Calculated properties

Rb2LiCrH6 [P-3m1]; DFT (PBEsol); bulk modulus B 17 GPa
Sc2IrCo [P4/mmm], P4/mmm order with 67% unlike pairs; DFT (PBEsol); cell length a 4.445 Å; c-axis length 3.147 Å; density 9.109 g cm⁻³; average nearest-neighbor distance 2.723 Å
AlAsSSe3 [P1], +1.6% uniaxial strain along [010], other dimensions held; DFT (PBEsol); E_strain 0.274 meV/atom; σ (uniaxial, tension positive) 0.454 GPa
LaBiO4 [C2/c], -0.5% uniaxial strain along [010]; HSE06 hybrid DFT; cell length a 7.430 Å; lattice constant b 11.52 Å; c-axis length 5.316 Å; density 7.766 g cm⁻³; average nearest-neighbor distance 2.101 Å; minimum first-shell distance around Bi 2.017 Å
AlSe [Pnnm]; GW (G0W0@r²SCAN); theoretical minimum direct energy gap 2.801 eV; median photon energy hν for optical transitions 6.044 eV
LiTiPb2O6 [R3], +3% uniaxial strain along [1-100]; r2SCAN meta-GGA; mean density of states in a window of roughly ±0.2 eV centred on E_F 0.275 states/eV per atom; E_strain 4.859 meV/atom; σ (uniaxial, tension positive) 4.262 GPa
LaLuMn2Al6 [Fm-3m]; DFT-LDA; ν (Hill average) 0.275; polycrystalline longitudinal sound velocity 5.595 km/s; transverse sound velocity v_t of the polycrystalline aggregate 3.116 km/s; elastic Debye temperature θ_D 393.2 K
Sc4CoPd2Zn [R-3m]; r2SCAN meta-GGA; density 6.195 g cm⁻³; average nearest-neighbor distance 2.748 Å; cell length a 4.603 Å; c-axis length 22.66 Å; average distance from the Co site to its 8 nearest neighbors 2.771 Å